Simulation summary

formula, case, functional, remark, result
amorphous InGaZnO4 of low density (5.24 g/cm³), "Ga atom (bonded to 4 O; 3.35 Å from the defect) at an O vacancy holding two H (charge +2; as one H on metal and a hydroxyl; the missing O was bonded to 2 In and 2 Zn; nearest metals Zn at 1.9 Å, Zn at 2.0 Å, In at 2.3 Å, In at 2.7 Å and Ga at 3.5 Å)", HSE06 on r2SCAN geometries, such values missed their lab check; a learned potential made the glass, ⁷¹Ga NMR quadrupolar coupling parameter C_Q 12.6 MHz
amorphous Ga2O3 (a-Ga2O3), "Ga atom (bonded to 5 O; 3.86 Å from the defect) at an O vacancy holding one H (charge -1; as H on metal; the missing O was bonded to 4 Ga; nearest metals Ga at 1.2 Å, Ga at 1.5 Å, Ga at 3.2 Å, Ga at 3.4 Å and Ga at 3.4 Å)", r²SCAN, "such values missed their lab check; a learned potential made the glass; metals trap two of the electrons, and in HSE06 such forms are almost never as stable as charge +1", ⁷¹Ga NMR quadrupolar coupling parameter C_Q 14.2 MHz; quadrupolar asymmetry parameter η_Q 0.74